Relaxed structures from a DFT study of an adlayer of C2H5 on Al-terminated D023-ZrAl3(110)

They can include metastable forms and reference structures, such as a clean host or a free molecule. Learned potentials proposed many of the starting structures, and made any amorphous part.

A slab (Al66C26H65Zr18), relaxed in rev-vdW-DF2 with the first 48 atoms held:
175
Lattice="12.1265 0 0 -0.2084 12.1247 0 0 0 27.5" pbc="T T F"
Al 6.063 0 6
Al 0.993 1.01 6
Al 8.05 2.021 6
Al 2.979 3.031 6
Al 10.036 4.042 6
Al 4.966 5.052 6
Al -0.104 6.062 6
Al 6.952 7.073 6
Al 1.882 8.083 6
Al 8.938 9.094 6
Al 3.869 10.104 6
Al 10.925 11.114 6
Al 3.529 0.505 7.417
Zr 10.662 1.439 7.417
Zr 5.437 2.602 7.417
Al 0.444 3.537 7.417
Al 7.502 4.546 7.417
Zr 2.508 5.481 7.417
Zr 9.41 6.644 7.417
Al 4.416 7.579 7.417
Al 11.474 8.588 7.417
Zr 6.481 9.523 7.417
Zr 1.256 10.685 7.417
Al 8.389 11.62 7.417
Al 6.063 0 8.834
Al 0.993 1.01 8.834
Al 8.05 2.021 8.834
Al 2.979 3.031 8.834
Al 10.036 4.042 8.834
Al 4.966 5.052 8.834
Al -0.104 6.062 8.834
Al 6.952 7.073 8.834
Al 1.882 8.083 8.834
Al 8.938 9.094 8.834
Al 3.869 10.104 8.834
Al 10.925 11.114 8.834
Zr 3.451 0.581 10.25
Al 10.584 1.516 10.25
Al 5.515 2.525 10.25
Zr 0.522 3.46 10.25
Zr 7.423 4.623 10.25
Al 2.43 5.558 10.25
Al 9.488 6.567 10.25
Zr 4.495 7.502 10.25
Zr 11.396 8.665 10.25
Al 6.403 9.599 10.25
Al 1.334 10.608 10.25
Zr 8.467 11.543 10.25
Al 1.871 8.096 11.445
Al 6.981 7.121 11.611
Al 0.977 0.981 11.704
Al 8.071 2.027 11.653
Al 2.958 3.007 11.729
Al 5.019 5.07 11.669
Al 12.002 6.06 11.688
Al 3.87 10.088 11.671
Al 5.854 12.105 11.675
Al 10.043 4.039 11.753
Al 8.962 9.129 11.785
Al 10.881 11.095 11.83
Zr 5.442 2.603 12.98
Zr 2.586 5.512 12.953
Zr 10.691 1.465 13.108
Al 7.439 4.52 13.071
Zr 9.376 6.632 13.054
Zr 1.233 10.666 13.076
Al 4.543 7.546 13.204
Al 11.463 8.496 13.192
Zr 6.547 9.526 13.164
Al 0.481 3.608 13.318
Al 8.309 11.794 13.28
Al 3.49 0.54 13.401
Al 2.01 8.069 13.99
Al 6.89 6.836 14.344
Al 8.039 2.195 14.515
Al 4.927 5.083 14.475
Al 0.246 6.105 14.525
Al 3.852 10.096 14.483
Al 6.011 0.194 14.613
Al 1.018 1.23 14.553
Al 2.997 3.113 14.799
Al 8.848 8.634 15.025
H 9.964 5.864 15.157
H 8.577 4.719 15.277
H 6.231 10.087 15.265
H 1.139 10.461 15.446
Al 10.723 3.33 15.478
H 11.798 9.471 15.542
C 9.544 4.984 15.731
C 7.168 9.628 15.678
Al 11.205 12.001 15.933
H 3.991 8.134 16.044
C 0.176 10.321 16.016
H 7.11 5.869 16.133
H 6.289 4.425 16.168
C 6.06 5.505 16.162
H 2.44 8.886 16.219
H 7.653 10.478 16.177
H 0.474 7.81 16.269
H 5.769 8.122 16.308
C 3.523 9.105 16.283
H 3.367 0.906 16.439
C 0.448 6.721 16.438
H 2.467 11.416 16.424
C 8.186 2.295 16.544
C 5.697 0.079 16.639
C 1.247 0.945 16.598
H 8.242 1.2 16.645
H 4.625 3.193 16.598
H 2.597 6.377 16.572
C 3.555 3.434 16.739
H 3.509 4.533 16.66
H 10.647 8.163 16.73
C 6.708 8.559 16.658
H 10.124 9.819 16.734
H 4.622 11.529 16.657
H 5.258 1.081 16.773
H 1.333 2.007 16.835
H 9.21 2.603 16.836
H 7.437 7.738 16.764
C 9.752 8.787 16.815
C 2.577 0.286 16.871
H 0.728 3.558 16.92
H 11.692 6.567 17.068
C 11.787 3.598 17.183
H 11.593 4.674 17.238
C 9.33 5.421 17.182
C 1.699 6.316 17.208
H 8.392 5.972 17.347
H 0.512 0.62 17.364
H 4.583 6.599 17.412
H 9.097 11.732 17.381
H 6.22 2.578 17.498
C 5.452 5.935 17.508
C 0.52 9.96 17.472
C 10.277 0.087 17.588
H 10.056 1.159 17.623
C 7.275 2.837 17.647
H 1.628 5.291 17.587
H 10.123 6.079 17.551
H 1.238 9.137 17.578
H 7.335 3.924 17.747
H 6.548 8.919 17.683
C 3.808 9.447 17.751
H 2.789 0.187 17.948
H 9.305 4.556 17.856
H 4.844 9.742 17.927
H 6.634 10.831 17.924
C 6.304 11.875 17.895
H 7.406 0.363 18.032
H 11.739 9.635 17.988
H 0.923 10.807 18.04
H 5.124 5.053 18.071
H 6.19 6.455 18.138
H 1.866 6.976 18.079
H 3.179 10.265 18.116
C 3.187 3.065 18.179
C 9.184 8.653 18.234
H 3.507 2.048 18.441
H 2.114 3.143 18.398
H 8.635 7.721 18.42
H 3.603 8.574 18.397
H 8.512 9.486 18.49
H 7.568 2.42 18.628
C 11.571 3.051 18.596
H 11.998 2.051 18.739
H 5.676 12.028 18.793
H 10.504 2.98 18.866
H 3.697 3.742 18.888
H 10.004 8.674 18.974
C 10.523 11.808 19.002
H 11.749 0.026 19.246
H 10.509 10.726 19.162
H 12.042 3.707 19.351
H 10.061 0.129 19.758

A slab (Al66C26H65Zr18), relaxed in rev-vdW-DF2 with the first 48 atoms held:
175
Lattice="12.1265 0 0 -0.2084 12.1247 0 0 0 27.5" pbc="T T F"
Al 6.063 0 6
Al 0.993 1.01 6
Al 8.05 2.021 6
Al 2.979 3.031 6
Al 10.036 4.042 6
Al 4.966 5.052 6
Al -0.104 6.062 6
Al 6.952 7.073 6
Al 1.882 8.083 6
Al 8.938 9.094 6
Al 3.869 10.104 6
Al 10.925 11.114 6
Al 3.529 0.505 7.417
Zr 10.662 1.439 7.417
Zr 5.437 2.602 7.417
Al 0.444 3.537 7.417
Al 7.502 4.546 7.417
Zr 2.508 5.481 7.417
Zr 9.41 6.644 7.417
Al 4.416 7.579 7.417
Al 11.474 8.588 7.417
Zr 6.481 9.523 7.417
Zr 1.256 10.685 7.417
Al 8.389 11.62 7.417
Al 6.063 0 8.834
Al 0.993 1.01 8.834
Al 8.05 2.021 8.834
Al 2.979 3.031 8.834
Al 10.036 4.042 8.834
Al 4.966 5.052 8.834
Al -0.104 6.062 8.834
Al 6.952 7.073 8.834
Al 1.882 8.083 8.834
Al 8.938 9.094 8.834
Al 3.869 10.104 8.834
Al 10.925 11.114 8.834
Zr 3.451 0.581 10.25
Al 10.584 1.516 10.25
Al 5.515 2.525 10.25
Zr 0.522 3.46 10.25
Zr 7.423 4.623 10.25
Al 2.43 5.558 10.25
Al 9.488 6.567 10.25
Zr 4.495 7.502 10.25
Zr 11.396 8.665 10.25
Al 6.403 9.599 10.25
Al 1.334 10.608 10.25
Zr 8.467 11.543 10.25
Al 3.865 10.062 11.48
Al 8.077 2.035 11.578
Al 6.979 7.119 11.588
Al 0.999 0.998 11.702
Al 2.99 3.033 11.705
Al 10.024 4.035 11.718
Al 5.022 5.065 11.735
Al -0.087 6.094 11.684
Al 1.892 8.077 11.723
Al 5.809 12.092 11.65
Al 8.945 9.149 11.754
Al 10.903 11.1 11.752
Zr 10.673 1.441 13.033
Zr 5.45 2.594 13.009
Zr 2.53 5.476 13.024
Zr 9.393 6.695 13.028
Zr 1.236 10.68 13.021
Zr 6.482 9.48 13.102
Al 8.231 11.753 13.131
Al 7.536 4.461 13.161
Al 4.516 7.458 13.205
Al 11.387 8.719 13.326
Al 3.42 0.636 13.371
Al 0.61 3.385 13.366
H 10.727 5.091 13.98
Al 3.838 10.181 14.044
Al 8.054 2.025 14.34
Al 6.962 6.82 14.251
Al 6.016 0.042 14.521
Al 4.965 4.979 14.638
Al 2.165 8.033 14.631
Al 0.978 0.896 14.688
Al 3.136 2.975 14.912
H 10.807 6.698 14.879
C 10.855 5.578 14.981
Al 0.735 5.539 15.343
H 6.306 9.572 15.317
Al 8.824 8.378 15.435
H 9.288 4.199 15.531
Al 11.721 10.58 15.59
H 9.124 11.282 15.659
Al 10.266 2.368 15.775
H 10.547 0.35 15.941
H 4.38 8.447 15.898
C 9.845 5.057 15.978
C 7.234 9.542 15.959
H 7.512 10.599 16.05
H 9.03 5.77 16.166
H 5.828 6.933 16.155
H 7.527 1.097 16.297
H 6.95 5.552 16.278
C 5.88 5.832 16.297
H 3.592 6.946 16.279
C 3.437 8.037 16.306
C 10.021 11.453 16.268
C 8.142 2.003 16.447
H 2.462 11.201 16.38
C 5.573 0.005 16.517
H 4.962 0.922 16.499
H 4.634 11.304 16.485
H 6.378 3.236 16.569
C 1.175 0.635 16.699
H 3.296 0.65 16.833
H 3.32 4.403 16.831
H 0.078 8.532 16.812
H 1.503 9.518 16.8
C 2.934 3.372 16.895
H 10.275 4.79 16.948
H 10.649 7.29 16.884
H 1.853 3.518 17.047
C 2.275 12.078 17.02
C 7.304 3.064 17.138
C 0.439 9.544 17.053
H 0.332 0.1 17.165
H 1.156 1.63 17.158
H 8.875 1.6 17.164
H 7.826 4.026 17.218
H 0.877 7.052 17.218
C 9.77 7.89 17.162
C 1.109 5.973 17.269
C 6.719 9.081 17.335
H 2.203 5.948 17.362
H 6.657 7.993 17.443
H 11.874 3.286 17.525
H 10.197 8.837 17.512
C 11.005 2.616 17.626
H 5.727 9.492 17.559
C 5.391 5.592 17.739
C 3.314 8.494 17.755
C 9.721 11.435 17.764
H 11.434 1.643 17.895
H 4.353 5.918 17.884
H 3.267 9.589 17.855
H 7 11.514 17.892
C 6.056 12.067 17.888
H 4.558 2.383 18.028
H 5.446 4.534 18.011
H 9.139 0.017 18.06
H 8.403 6.393 18.093
H 7.4 9.434 18.119
H 9.379 10.444 18.091
H 2.355 11.752 18.072
C 3.526 2.741 18.16
H 7.028 2.778 18.166
H 2.428 8.078 18.248
H 6.473 0.942 18.285
H 4.189 8.16 18.339
C 9.089 7.211 18.368
H 10.605 11.678 18.368
H 2.932 1.892 18.521
H 6.012 6.151 18.46
H 11.539 5.447 18.577
C 0.511 5.453 18.579
C 0.28 9.782 18.559
H 5.396 11.577 18.625
H 9.63 4.019 18.674
C 10.141 3.055 18.818
H 0.846 4.431 18.816
H 0.519 10.818 18.85
H 11.388 9.576 18.914
H 3.544 3.482 18.98
H 9.847 6.776 19.042
H 8.508 7.921 18.969
H 9.363 2.312 19.054
H 0.95 9.132 19.148
H 0.822 6.09 19.427
H 10.761 3.159 19.724

A slab (Al66C26H65Zr18), relaxed in rev-vdW-DF2 with the first 48 atoms held:
175
Lattice="12.1265 0 0 -0.2084 12.1247 0 0 0 27.5" pbc="T T F"
Al 6.063 0 6
Al 0.993 1.01 6
Al 8.05 2.021 6
Al 2.979 3.031 6
Al 10.036 4.042 6
Al 4.966 5.052 6
Al -0.104 6.062 6
Al 6.952 7.073 6
Al 1.882 8.083 6
Al 8.938 9.094 6
Al 3.869 10.104 6
Al 10.925 11.114 6
Al 3.529 0.505 7.417
Zr 10.662 1.439 7.417
Zr 5.437 2.602 7.417
Al 0.444 3.537 7.417
Al 7.502 4.546 7.417
Zr 2.508 5.481 7.417
Zr 9.41 6.644 7.417
Al 4.416 7.579 7.417
Al 11.474 8.588 7.417
Zr 6.481 9.523 7.417
Zr 1.256 10.685 7.417
Al 8.389 11.62 7.417
Al 6.063 0 8.834
Al 0.993 1.01 8.834
Al 8.05 2.021 8.834
Al 2.979 3.031 8.834
Al 10.036 4.042 8.834
Al 4.966 5.052 8.834
Al -0.104 6.062 8.834
Al 6.952 7.073 8.834
Al 1.882 8.083 8.834
Al 8.938 9.094 8.834
Al 3.869 10.104 8.834
Al 10.925 11.114 8.834
Zr 3.451 0.581 10.25
Al 10.584 1.516 10.25
Al 5.515 2.525 10.25
Zr 0.522 3.46 10.25
Zr 7.423 4.623 10.25
Al 2.43 5.558 10.25
Al 9.488 6.567 10.25
Zr 4.495 7.502 10.25
Zr 11.396 8.665 10.25
Al 6.403 9.599 10.25
Al 1.334 10.608 10.25
Zr 8.467 11.543 10.25
Al 1.871 8.095 11.445
Al 6.981 7.12 11.611
Al 0.978 0.98 11.704
Al 8.071 2.027 11.653
Al 2.958 3.006 11.729
Al 5.019 5.069 11.668
Al 12.003 6.059 11.689
Al 3.871 10.087 11.671
Al 5.854 12.104 11.675
Al 10.043 4.038 11.752
Al 8.962 9.128 11.785
Al 10.881 11.094 11.83
Zr 5.442 2.602 12.98
Zr 2.587 5.511 12.953
Zr 10.691 1.464 13.107
Al 7.438 4.52 13.07
Zr 9.376 6.63 13.054
Zr 1.233 10.665 13.076
Al 4.544 7.544 13.205
Al 11.464 8.494 13.192
Zr 6.548 9.526 13.165
Al 0.483 3.606 13.317
Al 8.309 11.795 13.28
Al 3.491 0.538 13.401
Al 2.012 8.068 13.989
Al 6.89 6.835 14.343
Al 8.039 2.196 14.517
Al 4.928 5.081 14.475
Al 0.253 6.101 14.53
Al 3.854 10.093 14.484
Al 6.012 0.192 14.614
Al 1.02 1.228 14.553
Al 2.997 3.111 14.798
Al 8.852 8.629 15.028
H 9.98 5.862 15.151
H 8.587 4.723 15.265
H 6.239 10.088 15.265
H 1.147 10.443 15.447
Al 10.725 3.324 15.477
H 11.805 9.456 15.546
C 9.553 4.984 15.723
C 7.175 9.627 15.678
Al 11.209 11.988 15.924
H 3.997 8.13 16.044
C 0.182 10.309 16.016
H 7.112 5.868 16.13
H 6.292 4.424 16.167
C 6.062 5.504 16.16
H 2.444 8.877 16.222
H 7.661 10.478 16.177
H 0.484 7.802 16.277
H 5.773 8.124 16.308
C 3.527 9.1 16.284
H 3.367 0.901 16.437
C 0.457 6.713 16.443
H 2.469 11.41 16.422
C 8.185 2.297 16.546
C 5.699 0.078 16.64
C 1.247 0.937 16.596
H 8.242 1.203 16.647
H 4.625 3.18 16.595
H 2.606 6.366 16.576
C 3.557 3.427 16.738
H 3.517 4.526 16.66
H 10.649 8.148 16.732
C 6.713 8.559 16.659
H 10.133 9.807 16.739
H 4.625 11.527 16.658
H 5.26 1.08 16.775
H 1.33 1.999 16.836
H 9.21 2.606 16.838
H 7.44 7.737 16.766
C 9.757 8.776 16.818
C 2.578 0.28 16.869
H 0.726 3.548 16.925
H 11.701 6.559 17.074
C 11.784 3.589 17.186
H 11.592 4.665 17.245
C 9.335 5.421 17.173
C 1.708 6.305 17.212
H 8.397 5.975 17.334
H 0.511 0.608 17.358
H 4.595 6.609 17.412
H 9.095 11.727 17.365
H 6.219 2.581 17.5
C 5.456 5.935 17.507
H 10.128 6.076 17.546
C 0.524 9.954 17.475
C 10.277 0.078 17.574
H 10.06 1.15 17.605
C 7.274 2.838 17.65
H 1.635 5.278 17.589
H 1.242 9.131 17.585
H 6.553 8.92 17.683
H 7.335 3.925 17.752
H 9.304 4.555 17.847
C 3.812 9.444 17.752
H 2.79 0.181 17.947
H 4.848 9.74 17.927
H 6.638 10.829 17.924
C 6.306 11.873 17.895
H 7.409 0.362 18.032
H 11.742 9.632 17.991
H 0.927 10.803 18.039
H 5.116 5.054 18.065
H 6.199 6.443 18.142
H 1.876 6.962 18.085
H 3.182 10.261 18.116
C 3.187 3.058 18.178
C 9.188 8.642 18.237
H 3.505 2.041 18.44
H 2.114 3.139 18.396
H 8.637 7.711 18.422
H 3.609 8.571 18.399
H 8.518 9.476 18.493
H 7.567 2.42 18.63
C 11.564 3.036 18.597
H 11.987 2.034 18.735
H 5.68 12.026 18.793
H 10.496 2.967 18.863
H 3.699 3.734 18.888
H 10.008 8.66 18.977
C 10.516 11.8 18.99
H 11.745 0.011 19.235
H 10.494 10.719 19.154
H 12.036 3.687 19.355
H 10.057 0.129 19.744

A slab (Al66C26H65Zr18), relaxed in rev-vdW-DF2 with the first 48 atoms held:
175
Lattice="12.1265 0 0 -0.2084 12.1247 0 0 0 27.5" pbc="T T F"
Al 6.063 0 6
Al 0.993 1.01 6
Al 8.05 2.021 6
Al 2.979 3.031 6
Al 10.036 4.042 6
Al 4.966 5.052 6
Al -0.104 6.062 6
Al 6.952 7.073 6
Al 1.882 8.083 6
Al 8.938 9.094 6
Al 3.869 10.104 6
Al 10.925 11.114 6
Al 3.529 0.505 7.417
Zr 10.662 1.439 7.417
Zr 5.437 2.602 7.417
Al 0.444 3.537 7.417
Al 7.502 4.546 7.417
Zr 2.508 5.481 7.417
Zr 9.41 6.644 7.417
Al 4.416 7.579 7.417
Al 11.474 8.588 7.417
Zr 6.481 9.523 7.417
Zr 1.256 10.685 7.417
Al 8.389 11.62 7.417
Al 6.063 0 8.834
Al 0.993 1.01 8.834
Al 8.05 2.021 8.834
Al 2.979 3.031 8.834
Al 10.036 4.042 8.834
Al 4.966 5.052 8.834
Al -0.104 6.062 8.834
Al 6.952 7.073 8.834
Al 1.882 8.083 8.834
Al 8.938 9.094 8.834
Al 3.869 10.104 8.834
Al 10.925 11.114 8.834
Zr 3.451 0.581 10.25
Al 10.584 1.516 10.25
Al 5.515 2.525 10.25
Zr 0.522 3.46 10.25
Zr 7.423 4.623 10.25
Al 2.43 5.558 10.25
Al 9.488 6.567 10.25
Zr 4.495 7.502 10.25
Zr 11.396 8.665 10.25
Al 6.403 9.599 10.25
Al 1.334 10.608 10.25
Zr 8.467 11.543 10.25
Al 3.859 10.068 11.468
Al 8.072 2.048 11.605
Al 6.961 7.118 11.597
Al 0.988 1 11.69
Al 2.991 3.036 11.705
Al 10.04 4.042 11.695
Al 5.016 5.069 11.726
Al -0.104 6.087 11.73
Al 1.898 8.079 11.705
Al 5.804 12.087 11.662
Al 8.959 9.153 11.761
Al 10.893 11.09 11.793
Zr 5.455 2.594 12.985
Zr 2.51 5.489 13.019
Zr 9.373 6.679 12.982
Zr 1.25 10.69 13.011
Zr 10.674 1.462 13.06
Al 7.527 4.469 13.117
Al 4.505 7.481 13.232
Zr 6.539 9.478 13.17
Al 8.173 11.86 13.167
Al 3.455 0.638 13.342
Al 0.603 3.417 13.29
Al 11.476 8.613 13.354
Al 3.859 10.195 14.021
H 10.063 4.944 14.222
Al 6.943 6.769 14.292
Al 8.057 2.178 14.498
Al 6.02 0.083 14.569
Al 1.073 0.962 14.601
Al 4.926 5.021 14.555
Al 2.065 8.11 14.616
Al 3.174 2.996 14.905
H 10.848 6.413 14.91
C 10.574 5.339 15.148
Al 8.873 8.518 15.13
Al 0.622 5.483 15.24
H 6.278 9.92 15.348
Al 10.757 3.123 15.405
Al 11.829 10.831 15.619
H 9.214 11.222 15.65
H 10.321 0.575 15.739
C 7.183 9.463 15.823
H 4.178 8.822 15.903
H 6.591 4.34 16.115
H 7.066 5.958 16.145
H 3.746 7.16 16.146
C 6.143 5.34 16.204
C 10.084 11.668 16.163
H 8.943 6.175 16.322
C 3.352 8.185 16.284
H 2.623 11.474 16.296
H 9.023 4.423 16.419
C 9.645 5.335 16.361
H 5.806 7.881 16.382
H 7.62 10.322 16.352
H 7.853 0.896 16.484
C 8.055 1.978 16.512
H 4.493 11.454 16.492
C 1.259 0.806 16.622
H 10.736 7.654 16.626
C 5.4 12.069 16.559
H 3.378 0.956 16.742
H 5.236 0.975 16.668
H 3.396 4.537 16.782
C 6.654 8.423 16.814
C 2.606 0.212 16.941
H 9.092 2.032 16.859
C 2.929 3.539 16.86
H 1.854 3.782 16.911
C 9.918 8.355 16.854
H 0.394 8.803 16.918
H 10.42 9.33 16.909
H 1.66 9.97 16.883
H 1.208 1.829 17.004
H 0.647 7.153 17.005
C 0.978 6.103 17.112
H 2.076 6.176 17.085
H 7.405 7.679 17.107
C 0.599 9.864 17.113
H 0.453 0.28 17.157
H 6.122 2.718 17.23
H 10.22 5.412 17.287
H 11.44 1.837 17.41
C 11.168 2.896 17.369
H 0.004 3.43 17.456
C 7.166 2.631 17.56
C 5.581 5.564 17.614
H 4.778 6.309 17.655
C 9.835 11.73 17.676
H 7.514 3.638 17.825
C 3.234 8.494 17.777
H 6.3 8.867 17.757
H 9.225 0.285 17.947
C 6.075 11.661 17.875
H 7.152 11.858 17.934
H 5.179 4.629 18.017
H 3.204 9.575 17.977
H 2.511 12.013 17.99
H 5.929 10.596 18.082
H 9.574 10.741 18.077
H 4.324 2.449 18.2
C 3.334 2.929 18.209
H 2.347 8.046 18.241
H 10.717 12.069 18.237
H 6.37 5.898 18.31
H 4.114 8.107 18.32
C 9.399 8.059 18.268
H 8.898 7.081 18.355
H 7.164 2.049 18.498
C 0.574 5.649 18.518
H 2.616 2.173 18.552
C 10.354 3.156 18.649
H 8.682 8.817 18.618
C 0.379 10.137 18.605
H 5.815 0.075 18.717
H 9.84 4.126 18.689
H 11.613 5.64 18.673
H 9.588 2.384 18.802
H 0.949 4.644 18.762
H 11.485 9.898 18.93
H 0.562 11.19 18.875
H 3.362 3.712 18.988
H 10.233 8.045 18.991
H 1.062 9.534 19.229
H 0.993 6.335 19.276
H 11.019 3.114 19.528

A slab (Al66C30H75Zr18), relaxed in rev-vdW-DF2 with the first 48 atoms held:
189
Lattice="12.1265 0 0 -0.2084 12.1247 0 0 0 27.5" pbc="T T F"
Al 6.063 0 6
Al 0.993 1.01 6
Al 8.05 2.021 6
Al 2.979 3.031 6
Al 10.036 4.042 6
Al 4.966 5.052 6
Al -0.104 6.062 6
Al 6.952 7.073 6
Al 1.882 8.083 6
Al 8.938 9.094 6
Al 3.869 10.104 6
Al 10.925 11.114 6
Al 3.529 0.505 7.417
Zr 10.662 1.439 7.417
Zr 5.437 2.602 7.417
Al 0.444 3.537 7.417
Al 7.502 4.546 7.417
Zr 2.508 5.481 7.417
Zr 9.41 6.644 7.417
Al 4.416 7.579 7.417
Al 11.474 8.588 7.417
Zr 6.481 9.523 7.417
Zr 1.256 10.685 7.417
Al 8.389 11.62 7.417
Al 6.063 0 8.834
Al 0.993 1.01 8.834
Al 8.05 2.021 8.834
Al 2.979 3.031 8.834
Al 10.036 4.042 8.834
Al 4.966 5.052 8.834
Al -0.104 6.062 8.834
Al 6.952 7.073 8.834
Al 1.882 8.083 8.834
Al 8.938 9.094 8.834
Al 3.869 10.104 8.834
Al 10.925 11.114 8.834
Zr 3.451 0.581 10.25
Al 10.584 1.516 10.25
Al 5.515 2.525 10.25
Zr 0.522 3.46 10.25
Zr 7.423 4.623 10.25
Al 2.43 5.558 10.25
Al 9.488 6.567 10.25
Zr 4.495 7.502 10.25
Zr 11.396 8.665 10.25
Al 6.403 9.599 10.25
Al 1.334 10.608 10.25
Zr 8.467 11.543 10.25
Al 6.048 0.016 11.634
Al 8.027 2.009 11.579
Al 10.017 4.039 11.625
Al 1.891 8.076 11.644
Al 3.008 3.059 11.687
Al 12.006 6.035 11.707
Al 6.971 7.058 11.712
Al 3.829 10.091 11.718
Al 10.953 11.1 11.686
Al 1.037 1.05 11.787
Al 4.981 5.091 11.795
Al 8.963 9.097 11.772
Zr 10.647 1.423 12.953
Zr 6.433 9.517 12.987
Al 3.631 0.563 13.129
Zr 5.437 2.635 13.076
Al 7.582 4.545 13.145
Zr 2.486 5.454 13.085
Zr 9.452 6.6 13.072
Al 11.62 8.609 13.119
Zr 1.288 10.687 13.071
Al 8.354 11.6 13.144
Al 0.385 3.536 13.212
Al 4.39 7.519 13.278
Al 8.119 1.922 14.258
Al 9.964 3.952 14.496
Al 10.623 11.112 14.503
Al 6.009 0.021 14.566
Al 2.685 2.965 14.611
Al 6.802 7.142 14.617
Al 1.871 8.058 14.64
Al 3.674 10.188 14.64
Al 11.915 6.059 14.741
H 1.155 11.792 14.978
H 9.257 7.26 15.101
H 6.042 3.229 15.195
Al 7.997 9.736 15.211
H 10.547 8.459 15.323
H 2.819 0.515 15.42
C 10.332 7.383 15.442
C 2.197 11.618 15.375
Al 11.428 1.616 15.51
H 6.704 4.788 15.639
Al 4.156 5.197 15.577
C 5.851 4.129 15.856
H 1.071 4.366 15.936
H 5.516 9.418 15.933
H 4.31 8.187 15.972
H -0.001 10.175 16.062
H 7.579 0.346 16.182
C 8.065 1.324 16.158
H 8.226 3.649 16.191
H 8.793 5.263 16.198
C 4.473 9.242 16.245
H 4.78 1.247 16.299
H 11.523 4.133 16.312
H 0.198 8.514 16.292
H 4.063 3.141 16.402
C 9.134 4.232 16.365
C 0.204 4.878 16.368
C 11.277 10.793 16.378
C 5.317 0.307 16.504
H 0.885 6.948 16.535
H 4.321 11.679 16.5
H 9.916 0.328 16.617
C 3.004 2.939 16.624
C 7.022 7.218 16.625
H 7.967 7.783 16.562
C 1.13 8.016 16.587
H 11.755 11.76 16.591
H 7.354 1.975 16.665
H 6.287 8.006 16.81
H 1.921 10.004 16.764
C 2.08 11.077 16.795
H 9.925 2.1 16.942
H 2.564 3.923 16.855
C 10.289 7.074 16.936
H 6.804 10.579 16.923
H 1.195 1.199 16.987
C 9.317 1.187 16.962
H 10.276 6.011 17.121
H 2.899 6.724 17.076
C 7.839 10.247 17.123
C 0.266 1.728 17.224
H 8.409 11.173 17.189
H 0.59 2.768 17.262
C 5.949 3.62 17.301
C 3.794 6.142 17.318
H 5.525 2.624 17.401
H 4.583 6.901 17.35
H 9.411 7.506 17.431
H 11.165 7.48 17.435
H 2.985 11.256 17.375
H 1.262 11.532 17.366
H 10.26 9.309 17.595
H 6.977 3.563 17.678
H 7.572 5.393 17.721
C 10.761 10.267 17.702
H 3.031 1.076 17.832
C 9.553 4.038 17.841
C 0.486 5.15 17.849
C 4.375 9.374 17.761
C 7.113 6.363 17.883
C 5.85 0.346 17.95
H 9.13 1.005 18.037
C 3.035 2.163 17.951
H 10.571 3.658 17.984
H 5.397 4.261 17.988
H 1.392 5.739 17.991
C 1.306 8.27 18.099
H 3.377 9.177 18.142
H 4.677 10.357 18.129
H 6.53 1.179 18.158
H 10.053 10.95 18.181
H 6.183 11.571 18.249
H 6.126 6.194 18.319
H 5.036 8.642 18.256
H 8.881 3.338 18.36
H 0.65 4.207 18.4
H 9.498 4.973 18.416
H 11.803 5.668 18.373
H 1.406 9.325 18.378
H 11.592 10.131 18.413
H 3.938 2.419 18.524
H 2.161 7.735 18.522
C 7.834 9.579 18.502
C 11.916 1.308 18.617
H 2.187 2.43 18.588
H 0.418 7.902 18.643
H 11.631 0.253 18.681
H 5.007 0.446 18.655
C 3.655 5.564 18.742
H 7.71 6.871 18.658
H 8.708 8.949 18.705
H 6.946 8.96 18.657
H 3.125 4.605 18.791
H 11.058 1.897 18.967
H 4.628 5.41 19.232
H 7.824 10.352 19.292
H 0.593 1.458 19.36
H 3.107 6.258 19.405
